Compound & Symmetry & Theory & Remark & Energy of mixing from AlPTe2Se2 and GaPTe2Se2 in the P1 structure [meV/atom] \\
\hline
GaAlP$_2$Te$_4$Se$_4$ & P1 & N12-SX & doubtful: it includes the strain energy of another functional's geometry & -0.031 \\